rhombohedral SnRh2Ba (R-3m, rhombohedral) (uniaxially strained by +0.75% along [0001]) was studied in r2SCAN+SOC, where its N(E) within ~0.2 eV of EF equals 0.691 states/eV per atom, its mean Fermi velocity ⟨vF⟩ equals 4.346 10⁵ m/s, its strain energy per atom equals 0.356 meV/atom and its axial stress under uniaxial loading (tensile positive) equals 0.624 GPa.

Within optB86b-vdW, hexagonal Cu2Ca2AsSb (P-6m2, hexagonal) (-2.4% equibiaxial strain in (10-10)) is found to have a N(E) within ~0.2 eV of EF of 0.160 states/eV per atom.

Within LDA, cubic Y3MgC (Pm-3m, cubic) (remark: without LO-TO splitting) is found to have a top zone-centre optical mode of 261 cm^-1.

Within EAM (force field), tetragonal NiPtCo2Cu2 (P4/mmm, tetragonal) (+1% (001) biaxial strain, out-of-plane dimension fixed) (remark: without LO-TO splitting) is found to have a top zone-centre optical mode of 275 cm^-1.